Simulation summary

reaction Rh(CH2CHCHCH2)(Cp)* → Rh(cyclo[CCHCHCHCH])(CH2CHCHCH2)* + H* on Rh(111) precovered with 10.2 O per nm², 1.57 nm² cell by rev-vdW-DF2 (remark: this method missed its lab check on clean surfaces' barriers; an adsorbate's ring lies on the surface, and has nearly left its metal; only an estimate, as no saddle converged) → intrinsic activation energy of the surface step, from the adsorbed reactant 0.76 eV